First-principles data

Compound; Method; Remark; Ratio of additive-assisted to total nitride etch rate; log10 of the nitride etching rate in nm min⁻¹; log₁₀ S (selectivity for nitride)
HF in the presence of trifluoroacetic acid (TFA) at 290 °C and 10000 Pa; B3LYP-D3(BJ) saddle energies with OrbMol vibrations in Eyring rates; the pressure is the additive's, beside 1,000 Pa of HF; 0.91; -1.45; 3.46